DFT results

We ran r2SCAN+rVV10 on the reaction La-O + HF → La-F + H-O of one molecule with one La-O bond in amorphous La2Si2O7 (at one 2.45 Å bond picked as typical, with the attacked La bonded to 7 O, and the leaving O to 1 Si and 2 La at angles of 97° and 145° to the bond, before the molecule comes) (remark: a learned potential made the glass) and found that its Bader charge of the attacked La is 2.22 e and its Bader charge of the leaving O is -1.55 e.